DFT results

Q: What does LDA give for a Ba2PtNi(11-20) slab (space group R3m) (4.3 Å thick) (remark: doubtful: the smearing may have much effect on the result)?
A: The magnetic moment is 0.00 μB per atom.

Q: What does HISS give for Mn3Ga4 (space group R-3m)?
A: The magnetic moment is 1.61 μB per atom.

Task: estimate the r²SCAN result for a BaMnAs2O8(1 0 0) slab (space group C2/m) (12.1 Å thick) (remark: not the ground state).
Answer: magnetic moment 0.14 μB per atom

Q: What does HISS give for a (001)-oriented film of Fe4Al3 (film thickness ~10 Å, {100}-oriented with respect to the parent cubic axes)?
A: The magnetic moment is 1.49 μB per atom.